## CaSb2HfO6 (space group R3, No. 146)
HSE06 results
calculated energy gap: 4.46 eV

## BaSrZr2O6 (space group R3, No. 146)
HSE06 results
calculated energy gap: 6.16 eV

## K3RbBeP2 (space group R3m)
HSE06 results
calculated energy gap: 1.80 eV

## Sn2CN4 (space group Aea2, No. 41)
HISS results
calculated energy gap: 3.67 eV

## LiNbCu4 (space group F-43m, No. 216)
r2SCAN-L results
calculated energy gap: 0.00 eV

## Fr2ZnTe2 (space group Ibam, No. 72)
HSE06 results
calculated energy gap: 2.48 eV

## In5N2As3 (space group Imm2)
HSE06 results
calculated energy gap: 0.00 eV

## B2 RhGa (space group Pm-3m, No. 221)
TM results
calculated energy gap: 0.00 eV

## CdI2-type SiS2
HSE06+D3 results
calculated energy gap: 2.27 eV

## InYTe2 (space group R3m, No. 160)
HSE06 results
calculated energy gap: 0.48 eV

## Ti3Cu (space group I4/mmm, No. 139)
HSE06 results
calculated energy gap: 0.00 eV

## CuAlSTe (space group Cc), +2% biaxial strain in the (001) plane
evGW@r2SCAN results
calculated energy gap: 2.18 eV

## rock-salt TaC (space group Fm-3m), +3% uniaxial strain along [111]
optB88-vdW results
calculated energy gap: 0.00 eV

## Ba2RuInO6 (space group Fm-3m)
PBEsol+SOC results
remark: not the ground state
calculated energy gap: 0.26 eV

## BaSrCa2O2S2 (space group P3m1, No. 156)
HSE06 results
calculated energy gap: 4.31 eV

## Na6OSI2 (space group Fm-3m, No. 225)
r²SCAN results
calculated energy gap: 2.94 eV